DFT results

compound, space group, case, theory, result
Ni3Co7, C2/m, -, DFT (r2SCAN), density 9.164 g/cm³; mean distance to the nearest neighbour 2.458 Å; lattice constant a 12.60 Å; lattice constant b 3.493 Å; lattice constant c 4.943 Å; β of the conventional cell 101.2 °
TaWC2, Imm2, -, HISS, calculated band gap 0.0 eV
Cr2Mn, C2/m, "(010) biaxial strain, ε = +1.5%", DFT (r2SCAN), longest distance from Cr to its first shell of neighbours 2.453 Å; strain normal to the (010) plane -0.962 %
Ag2AuIn4, C2/m, same cell size and shape as Pd2AuIn4, hybrid DFT (HSE06), calculated band gap 0.0 eV
Au2TeBr6, R-3, -, vdW-DF-cx, elastic constant C33 32.35 GPa; elastic constant C44 8.67 GPa; Poisson's ratio (Hill average) 0.398
Sr3Ta2TiO9, P-3m1, uniaxially strained by -2.4% along [11-20], r2SCAN+D3(BJ), "density of states within about 0.4 eV of the Fermi level 0.223 states/eV per atom; energy relative to the unstrained cell 5.606 meV/atom; uniaxial stress, positive in tension -5.961 GPa"
PbHgS2, Amm2, at 4 GPa, r2SCAN+rVV10, density of states within about 0.2 eV of the Fermi level 0.218 states/eV per atom; mean Fermi velocity 5.198 10⁵ m/s
AsO, Cmc21, at 4.5 GPa, r2SCAN+D3(BJ), volume 13 Å³ per atom
MgHfPd2, Fm-3m, -, DFT (LDA), elastic constant C44 61.79 GPa; Poisson's ratio (Hill average) 0.369; longitudinal speed of sound in a polycrystal 4.476 km/s; transverse speed of sound in a polycrystal 2.039 km/s; elastic Debye temperature 270.4 K
CrV2CN2, Fmmm, -0.5% biaxial strain in the (001) plane, hybrid DFT (HSE06), net moment 0.2 μB per atom
C2H8ClN5O, P-1, -, HSE06+D3, calculated band gap 5.8 eV
MoRu3Ni2, Amm2, -, r2SCAN+rVV10, volume 13 Å³ per atom